Calculated properties

At the HSE06 level, Ir2S3 [Pbcn] (remark: doubtful: it includes the strain energy of another functional's geometry) shows an E<sub>f</sub> of -0.57 eV/atom. As measured, Ir2S3 (Pbcn) has a formation enthalpy of -234 kJ/mol.

At the MACE-MPA-0 (machine-learned potential) level, WNi<sub>2</sub>Co [Ama2] shows an E<sub>f</sub> of -0.08 eV/atom.

According to PET-OMat-S (machine-learned potential), Rh<sub>4</sub>AlGa<sub>3</sub>Ge<sub>2</sub> [Cm] has an E<sub>f</sub> of -0.53 eV/atom.

At the HSE06 level, La<sub>2</sub>Pd<sub>2</sub>Pt<sub>2</sub>AgGa<sub>3</sub> [I2<sub>1</sub>2<sub>1</sub>2<sub>1</sub>] (remark: doubtful: it includes the strain energy of another functional's geometry) shows an E<sub>f</sub> of -0.92 eV/atom.